Calculated properties

Compound	Case	Functional	Remark	Result
non-crystalline InGaZnO4 with 6.9 surface OH per nm²	reaction O-H* + O-Zr(NEtMe)3* → (O)2Zr(NEtMe)2* + HNEtMe (later ligand exchange; following O-H* + Zr(NEtMe)4 → O-Zr(NEtMe)3* + HNEtMe; the grafted Zr is bonded to one O and one OH of the surface), 1.16 nm² cell	rev-vdW-DF2//r²SCAN+rVV10	not checked against measurements; may be largely strain; one patch of a glass that a learned potential made; other bonds change too	reaction energy (to the separated products) -0.21 eV; reaction energy (to the adsorbed products, before desorption) -1.10 eV; desorption energy of the gaseous product 0.88 eV
the reaction CH3CH(CH3)NCH(O)CHNCH(CH3)CH3* → CH3CH(CH3)NCHCHO* + CH3CH(CH3)N* on Ni(111)	-	RPBE//rev-vdW-DF2	not checked against measurements	reaction energy (each species adsorbed separately) -1.32 eV
the reaction Ta(C2H5)I4* + H* → TaI4* + C2H6* on Al-terminated Al3Ta(110)	-	rev-vdW-DF2	this method puts whole depositions too far uphill	reaction energy (each species adsorbed separately) -1.61 eV
decomposition of the MoN adsorbate to Mo and N adatoms on molybdenum (111)	-	rev-vdW-DF2	this method puts whole depositions too far uphill	reaction energy (each species adsorbed separately) -0.32 eV
elementary step SiH3F* → SiH2F* + H* at the Si/Ti-terminated (0001) surface of Ti5Si3	-	r²SCAN+rVV10//rev-vdW-DF2	not checked against measurements; run without spin, with rev-vdW-DF2's change with spin added; the program warned about an electronic state	reaction energy (each species adsorbed separately) -0.97 eV
amorphous Ta2O5 with 4.7 OH per nm²	reaction MoCl5 → MoCl4* + Cl* at a full inhibitor layer of acetic acid (bound by AcOH + OH* → C2H3O2* + H2O; 3.9 per nm²), 1.27 nm² cell	r²SCAN+rVV10	not checked against measurements; one patch of a glass that a learned potential made; the reference layer relaxed to a lower form; the slab has a lower form	reaction energy (from the separated reactants to the adsorbed products) -0.84 eV
Si(111) whose top-layer Si atoms each carry one H	etch step (*Si)SiH(OH)2 + H(g) → *Si• + SiH2(OH)2(g) (H• breaking the last Si-Si back bond), 1.15 nm² cell	HSE06-D3(BJ)//r²SCAN+rVV10 with a ωB97M-V cluster correction	not checked against measurements	reaction energy (from the separated reactants to the separated products) -0.92 eV; reaction energy (from the separated reactants to the adsorbed products, before desorption) -1.26 eV; desorption energy of the gaseous product 0.34 eV
non-crystalline SiO2 with 4.1 surface OH groups per square nanometer	reaction [C2H3O2]* + Mo(NtBu)2(NMe2)2 → NMe2* + [C2H3O2]Mo(NtBu)2(NMe2) (Mo(NtBu)2(NMe2)2 = bis(tert-butylimido)bis(dimethylamido)molybdenum) at a full inhibitor layer of acetic acid (bound by AcOH + OH* → C2H3O2* + H2O; 3.4 per nm²), less one molecule per cell,, 1.45 nm² cell	rev-vdW-DF2//r²SCAN+rVV10	not checked against measurements; one patch of a glass that a learned potential made; the slab has a lower form	reaction energy (from the separated reactants to the adsorbed products) -0.89 eV
the reaction CNH* → CN* + H* on Al/Rh-terminated RhAl(110)	-	rev-vdW-DF2	not checked against measurements	reaction energy (each species adsorbed separately) -0.12 eV
ligand dissociation step Ru(cyclo[CH2CHCHCHCHCH])(ad) → cyclo[CH2CHCHCHCHCH](ad) + Ru(ad) on the Al-terminated (100) facet of RuAl	-	r²SCAN+rVV10//rev-vdW-DF2	this method puts whole depositions too far uphill	reaction energy (each species adsorbed separately) 1.20 eV
Pt(PF3)* dissociation into Pt* and PF3* on Si-terminated PtSi(011) (b < a < c setting)	-	rev-vdW-DF2	this method puts whole depositions too far uphill	reaction energy (each species adsorbed separately) 1.43 eV
bare (001) face of TiSi2 in the C54 structure (Strukturbericht notation)	reaction [C4H7O]* + Ru(tmm)(CO)3 → [C4H7O]Ru(tmm)(CO)2* + CO (Ru(tmm)(CO)3 = tricarbonyl(trimethylenemethane)ruthenium) at a full inhibitor layer of butanal (bound by butanal → C4H7O* + H*; 3.8 per nm²), less one molecule per cell,, 1.57 nm² cell	rev-vdW-DF2//r²SCAN+rVV10	not checked against measurements; the slab has a lower form	reaction energy (from the separated reactants to the separated products) 1.40 eV
reaction Ru(CH2CHCH2)2(cod)* → Ru(cyclo[CCH2CH2CHCHCH2CH2CH])(CH2CHCH2)2* + H* on Ru(0001)	cod: 1,5-cyclooctadiene	r²SCAN+rVV10//rev-vdW-DF2	this method puts whole depositions too far uphill	reaction energy (each species adsorbed separately) -2.75 eV
bare W(110) surface	reaction HfCp(NMe2)3 → C11H22HfN3* + H* (by C-H scission; HfCp(NMe2)3 = (cyclopentadienyl)tris(dimethylamido)hafnium) at a full inhibitor layer of methanesulfonic acid (bound by MeSO3H → CH3SO3* + ½ H2; 6.1 per nm²), 1.48 nm² cell	optB88-vdW//r²SCAN+rVV10	not checked against measurements; a product has no bond to the surface, and might desorb; includes a rearrangement of the surface; the inhibitors move aside, over an unknown barrier	reaction energy (from the separated reactants to the adsorbed products) -0.43 eV
Langmuir–Hinshelwood step EtCp_ad + O_ad → cyclo[C(CHCH3)CHCHCHCH]_ad + OH_ad on Rh(111)	-	RPBE//rev-vdW-DF2	not checked against measurements	reaction energy (each species adsorbed separately) 0.03 eV
the reaction SiBr2I* → SiBr2* + I* on Si-terminated hexagonal MoSi2(10-11)	-	r²SCAN+rVV10//rev-vdW-DF2	not checked against measurements; the surface itself rearranges	reaction energy (each species adsorbed separately) -0.88 eV